DFT results

Task: estimate the r²SCAN ΔSCF result for Ga on Sb's site next to Te on Sb's site in zinc-blende GaSb [F-43m] (charge -1, atom: Sb with 4 Ga at 2.64 to 2.69 Å, 4.3 Å from the defect) (remark: such values missed their lab check, which had only other elements; one k-point can split like atoms by about 0.3 eV).
Answer: core-level Sb 3d binding-energy shift (relative to the perfect crystal) -0.31 eV, initial-state part of the Sb 3d shift (relative to the perfect crystal) -0.30 eV and final-state (screening) part of the Sb 3d shift (relative to the perfect crystal) -0.01 eV

Task: estimate the r²SCAN ΔSCF result for the B_Ge-Sb_Ge complex in germanium (Ge) (at the measured lattice, charge 0, atom: Sb with 1 B at 2.33 Å and 3 Ge at 2.65 Å, part of the defect) (remark: such values missed their lab check, which had only other elements; one k-point can split like atoms by about 0.3 eV).
Answer: core-level Sb 3d binding-energy shift (relative to Sb on Ge's site at charge +1) -0.24 eV, initial-state part of the Sb 3d shift (relative to Sb on Ge's site at charge +1) -0.26 eV and final-state (screening) part of the Sb 3d shift (relative to Sb on Ge's site at charge +1) 0.02 eV